SCAN run on Bi2Te3-type In2Te3 (R-3m), Ta substituting for In, 25% Ta finished: density of states N(E) averaged over approximately EF ± 0.4 eV = 0.485 states/eV per atom
r2SCAN run on Y3RhPd2Sn3 (P31m), germanium incorporated on the tin sublattice (Ge_{Sn}), sublattice concentration 1/9 finished: density of states N(E) averaged over approximately EF ± 0.4 eV = 0.343 states/eV per atom
HSEsol run on Al7As2Sb5 (P1), neutral arsenic antisite on the antimony site (As_{Sb}) (site 2 of 5), 42-atom simulation cell finished: calculated width of the largest electronic gap close to EF = 1.013 eV, calculated ε(lowest unoccupied) − ε(highest occupied) = 1.013 eV
HSE06 run on Sr2PdIn2, (001) film, slab thickness of about 11 Å, indexed in the ordered cell, In atoms nearest the surface replaced with Ga finished: calculated band gap Eg = 0.00 eV